Computed values

compound  space group  case  observed  theory  remark  result
cubic K4Tl4Al6Si6O24ClF  P23  temperature: 300  -  Boltzmann equation in the hybrid HSE06  -  orientationally averaged κph at T = 300 K from the BTE with HSE06 force constants 1.38 W/m·K; HSE06-BTE phonon thermal conductivity at 300 K, minimised over all directions 1.38 W/m·K; anisotropy factor κ_lat(max)/κ_lat(min) at T = 300 K from the BTE with the HSE06 hybrid functional 1.00; HSE06 average phonon linewidth-to-frequency ratio at 300 K 5.9 %; relative coherence contribution to the lattice thermal conductivity at 300 K (HSE06) 45 %
triclinic TlGaSi2O6  P1  temperature: 300  -  Boltzmann equation in the hybrid HSE06  -  orientationally averaged κph at T = 300 K from the BTE with HSE06 force constants 1.20 W/m·K; HSE06-BTE phonon thermal conductivity at 300 K, minimised over all directions 0.83 W/m·K; anisotropy factor κ_lat(max)/κ_lat(min) at T = 300 K from the BTE with the HSE06 hybrid functional 1.96; HSE06 average phonon linewidth-to-frequency ratio at 300 K 5.1 %; off-diagonal share of the lattice thermal conductivity at 300 K in an HSE06 BTE calculation 41.46 %
orthorhombic Cs2Cd3Te4  Ibam  temperature: 300  -  Boltzmann equation in the hybrid HSE06  -  orientationally averaged κph at T = 300 K from the BTE with HSE06 force constants 0.35 W/m·K; HSE06-BTE phonon thermal conductivity at 300 K, minimised over all directions 0.23 W/m·K; anisotropy factor κ_lat(max)/κ_lat(min) at T = 300 K from the BTE with the HSE06 hybrid functional 1.75; HSE06 average phonon linewidth-to-frequency ratio at 300 K 4.8 %; relative coherence contribution to the lattice thermal conductivity at 300 K (HSE06) 27 %
Ba2TiO4  P21/c  temperature: 300  -  Boltzmann equation in the hybrid HSE06  -  orientationally averaged κph at T = 300 K from the BTE with HSE06 force constants 1.10 W/m·K; HSE06-BTE phonon thermal conductivity at 300 K, minimised over all directions 0.96 W/m·K; anisotropy factor κ_lat(max)/κ_lat(min) at T = 300 K from the BTE with the HSE06 hybrid functional 1.39; HSE06 mean relative line width of the phonon modes at 300 K from the Peierls-Boltzmann equation 5.74 %; off-diagonal share of the lattice thermal conductivity at 300 K in an HSE06 BTE calculation 34.58 %
rhombohedral MgW6O12  R3  temperature: 300  -  Boltzmann equation in the hybrid HSE06  -  orientationally averaged κph at T = 300 K from the BTE with HSE06 force constants 10.58 W/m·K; HSE06-BTE phonon thermal conductivity at 300 K, minimised over all directions 8.47 W/m·K; anisotropy factor κ_lat(max)/κ_lat(min) at T = 300 K from the BTE with the HSE06 hybrid functional 1.75; HSE06 mean relative line width of the phonon modes at 300 K from the Peierls-Boltzmann equation 1.10 %; off-diagonal share of the lattice thermal conductivity at 300 K in an HSE06 BTE calculation 1.57 %
monoclinic Cu2Ta4O11  C2/c  temperature: 300  -  Boltzmann equation in the hybrid HSE06  -  orientationally averaged κph at T = 300 K from the BTE with HSE06 force constants 2.54 W/m·K; HSE06 mean relative line width of the phonon modes at 300 K from the Peierls-Boltzmann equation 3.00 %; off-diagonal share of the lattice thermal conductivity at 300 K in an HSE06 BTE calculation 25.59 %
rhombohedral HfAs2S2  R-3m  temperature: 300  -  Boltzmann equation in the hybrid HSE06+D3  without scattering by electrons  orientationally averaged κph at T = 300 K from the BTE with HSE06 force constants 18.17 W/m·K; HSE06-BTE phonon thermal conductivity at 300 K, minimised over all directions 1.27 W/m·K; anisotropy factor κ_lat(max)/κ_lat(min) at T = 300 K from the BTE with the HSE06 hybrid functional 21.05
CuAu-ordered CuInTe2  P-4m2  temperature: 300  CuInTe2 (chalcopyrite, I-42d): thermal conductivity = 4.9 W/(m K) (300 K)  Boltzmann equation in the hybrid HSE06  -  orientationally averaged κph at T = 300 K from the BTE with HSE06 force constants 7.56 W/m·K; HSE06-BTE phonon thermal conductivity at 300 K, minimised over all directions 6.47 W/m·K; anisotropy factor κ_lat(max)/κ_lat(min) at T = 300 K from the BTE with the HSE06 hybrid functional 1.25; HSE06 average phonon linewidth-to-frequency ratio at 300 K 1.5 %; off-diagonal share of the lattice thermal conductivity at 300 K in an HSE06 BTE calculation 0.67 %
orthorhombic Zn2InPS2  Cmc2_1  temperature: 300  -  Boltzmann equation in the hybrid HSE06  -  orientationally averaged κph at T = 300 K from the BTE with HSE06 force constants 23.10 W/m·K; HSE06-BTE phonon thermal conductivity at 300 K, minimised over all directions 22.24 W/m·K; anisotropy factor κ_lat(max)/κ_lat(min) at T = 300 K from the BTE with the HSE06 hybrid functional 1.06; HSE06 mean relative line width of the phonon modes at 300 K from the Peierls-Boltzmann equation 1.80 %; off-diagonal share of the lattice thermal conductivity at 300 K in an HSE06 BTE calculation 1.00 %
hexagonal LiVS2  P6_3/mmc  temperature: 300  -  Boltzmann equation in the hybrid HSE06  without scattering by spins  orientationally averaged κph at T = 300 K from the BTE with HSE06 force constants 9.01 W/m·K; HSE06-BTE phonon thermal conductivity at 300 K, minimised over all directions 2.56 W/m·K; anisotropy factor κ_lat(max)/κ_lat(min) at T = 300 K from the BTE with the HSE06 hybrid functional 4.78
2H-WS2  -  temperature: 300  thermal conductivity = 53 W/(m K) (bilayer)  Boltzmann equation in the hybrid HSE06+D3  -  orientationally averaged κph at T = 300 K from the BTE with HSE06 force constants 151.01 W/m·K; HSE06-BTE phonon thermal conductivity at 300 K, minimised over all directions 7.91 W/m·K; anisotropy factor κ_lat(max)/κ_lat(min) at T = 300 K from the BTE with the HSE06 hybrid functional 28.14; HSE06 mean relative line width of the phonon modes at 300 K from the Peierls-Boltzmann equation 0.11 %; off-diagonal share of the lattice thermal conductivity at 300 K in an HSE06 BTE calculation 0.02 %
orthorhombic AlVO4  Cmm2  temperature: 300  -  Boltzmann equation in the hybrid HSE06  -  orientationally averaged κph at T = 300 K from the BTE with HSE06 force constants 15.10 W/m·K; smallest eigenvalue of the HSE06 κl tensor at 300 K 10.9 W/m·K; anisotropy factor κ_lat(max)/κ_lat(min) at T = 300 K from the BTE with the HSE06 hybrid functional 1.76; HSE06 mean relative line width of the phonon modes at 300 K from the Peierls-Boltzmann equation 2.15 %; off-diagonal share of the lattice thermal conductivity at 300 K in an HSE06 BTE calculation 3.29 %